Crystal, Symmetry, Theory, Result
ordered Sc0.2In0.4Al0.2Ga0.2N, Cm, DFT (PBEsol), aggregate shear-wave velocity V_S 3.364 km/s; Debye temperature derived from elastic moduli 474.4 K
AgCu2Au9, Cmmm, EAM (force field), aggregate shear-wave velocity V_S 1.398 km/s; Debye temperature derived from elastic moduli 186.5 K
Ge2CSn3Si2, Cm, GFN1-xTB (tight binding), aggregate shear-wave velocity V_S 2.361 km/s; Debye temperature derived from elastic moduli 281.7 K
ordered Hg0.4Zn0.6Se0.2S0.4Te0.4, Cm, PET-OMat-S (machine-learned potential), aggregate shear-wave velocity V_S 1.821 km/s; Debye temperature derived from elastic moduli 202.1 K
In3MgCaSr3, R3m, PET-OMat-S (machine-learned potential), aggregate shear-wave velocity V_S 1.758 km/s; Debye temperature derived from elastic moduli 181.9 K
BiYSb4O8BrCl, I4mm, SG4, aggregate shear-wave velocity V_S 2.572 km/s; Debye temperature derived from elastic moduli 339.5 K
AlGa2PAs2, C2/m, DFT (r2SCAN), aggregate shear-wave velocity V_S 2.362 km/s; Debye temperature derived from elastic moduli 301.3 K
Cd2Hg3Se2TeS2, Pm, PET-OMat-S (machine-learned potential), aggregate shear-wave velocity V_S 1.501 km/s; Debye temperature derived from elastic moduli 161.5 K
ordered Hf0.5Ti0.5Pd2, Cmmm, MACE-MPA-0 (machine-learned potential), aggregate shear-wave velocity V_S 1.931 km/s; Debye temperature derived from elastic moduli 254.6 K
SiGeC3, Cm, MACE-MPA-0 (machine-learned potential), aggregate shear-wave velocity V_S 5.005 km/s; Debye temperature derived from elastic moduli 756.7 K
Ga2In3AlTe6, Cm, PET-OMat-S (machine-learned potential), aggregate shear-wave velocity V_S 1.674 km/s; Debye temperature derived from elastic moduli 181.8 K
ordered K2AgAuSe1.5S0.5, Imm2, DFT (PBEsol), aggregate shear-wave velocity V_S 1.705 km/s; Debye temperature derived from elastic moduli 191.2 K
CuSrBaAsO, Pm, DFT (r2SCAN), aggregate shear-wave velocity V_S 2.454 km/s; Debye temperature derived from elastic moduli 286.1 K
ordered Cd0.6Zn0.4Te0.8Se0.2, Cm, DFT (PBEsol), aggregate shear-wave velocity V_S 1.735 km/s; Debye temperature derived from elastic moduli 186.0 K; hole conductivity effective mass (directional harmonic mean) 0.147 mₑ
HgBe3TeS3, R3m, DFT (r2SCAN), aggregate shear-wave velocity V_S 2.689 km/s; Debye temperature derived from elastic moduli 334.4 K
HgAg2Yb3Ge3, Amm2, MACE-MPA-0 (machine-learned potential), aggregate shear-wave velocity V_S 1.619 km/s; Debye temperature derived from elastic moduli 192.5 K